DFT results

Task: estimate the PBEsol result for a Fe substitutional on Al (site 4 of 4) in Al4In2N3P3 (P3m1) (sublattice concentration 1/12) (remark: doubtful: the moment doesn't fit the electron count, so bands are partly filled on this k-mesh).
Answer: total spin moment per cell 3.155 μ_B and highest spin moment of any atom 2.264 μ_B

Q: What does TASK give for the (10-11) Pd3S2 surface (R32) (8.7 Å thick film)?
A: The vacuum work function is 4.52 eV.

Q: What does HSE06 give for Sr substituting for La in CsRbLa2O4 (P-6m2) (1 in 8) (remark: doubtful: it includes the strain energy of another functional's geometry)?
A: The substitution energy E_sub is 4.66 eV.

Q: What does PET-OMAD-S (machine-learned potential) give for a neutral C monovacancy (site 2 of 4) in ordered Si3.5Ge1.5C2 (P1) (28 atoms per supercell, pure elements as reference)?
A: The formation energy is 1.25 eV.

Task: estimate the TASK result for a Br substitutional on O (site 1 of 3) in beta-yttrium disilicate (C2/m) (sublattice concentration 1/21).
Answer: total spin moment per cell 1 μ_B and highest spin moment of any atom 0.155 μ_B

Task: estimate the TPSS result for neutral Ne in an interstitial position in GaRbSbH (P3m1) (36 atoms per supercell, pure elements as reference) (remark: doubtful: it includes the strain energy of another functional's geometry).
Answer: formation energy 0.80 eV

Task: estimate the PBEsol result for Cu4Au5Ge (P4/mmm).
Answer: atomic volume 14.9 Å3/atom

Q: What does HSE12 give for the (0 0 1) Zn5AuNi6 surface (P2/m) (18.7 Å thick film)?
A: The theoretical energy band gap is 0.00 eV.

Q: What does PBEsol give for the (010) surface of In3Ga2As4Sb (Cm) (6.4 Å film)?
A: The electron affinity is 4.64 eV.

Task: estimate the r2SCAN+SOC result for the (0 1 0) PtRu6Ta5 surface (Immm) (10.2 Å thick film).
Answer: theoretical energy band gap 0.00 eV

Task: estimate the HISS result for the (0 1 0) surface plane of GaO (gallium monoxide) (Immm) (9.9 Å thick film).
Answer: theoretical energy band gap 3.82 eV

Task: estimate the SevenNet-l3i5+D3(BJ) (machine-learned potential) result for CuAsO4 (I41md).
Answer: lowest zone-center optical phonon frequency (negative if imaginary) 111.6 cm⁻¹